First-principles data

Formula, Space group, Case, Theory, Result
La7Cu6RhO21, P-1, Vac(Cu)^0, r²SCAN, M_tot(with vacancy) − M_tot(pristine) 1 μB
Hf9V11Si10, Pmm2, -, r²SCAN, bulk modulus K 173 GPa
Ag3TiCl6, P-31c, -, r²SCAN, cell volume per atom 24 Å³ per atom
LiAl2SbTe2, I-4m2, -, r²SCAN+rVV10, cell volume per atom 29 Å³ per atom
Ta2CSeS, P321, -, HSE06, calculated Eg^dir 0.41 eV
ordered Hf0.5Zr0.5O2, C2/m, -, r²SCAN, shear modulus of elasticity 45 GPa; Young's modulus E 125 GPa
La5Au2Bi, I4/mcm, -, r²SCAN+rVV10, ρ_calc 8.70 g/cm³; decomposition energy ΔEd (compound minus competing phases) 33 meV atom⁻¹; cohesive energy 4.68 eV atom⁻¹; density of states at the Fermi level 0.94 per eV per atom
Cd2Al4S7, Cmm2, -, r²SCAN+rVV10, ρ_calc 3.19 g/cm³; decomposition energy ΔEd (compound minus competing phases) 40 meV atom⁻¹; cohesive energy 4.08 eV atom⁻¹
Sr3Ga2O6, I4/mmm, -, r²SCAN+rVV10, ΔHf -2.7 eV atom⁻¹
CaMgAl2Si2N6, Pc, -, r²SCAN, net magnetization 0.0 Bohr magnetons per atom
YPd2P2, I4/mmm, interstitial H, r²SCAN, binding energy of a single interstitial H atom -1.01 eV; relaxation volume of one H interstitial 9.9 Å^3; change in total magnetization of the cell upon insertion of one H atom 0.00 μB
Ga24IrB7N32, P1, -, HSE06, net magnetization 0.0 Bohr magnetons per atom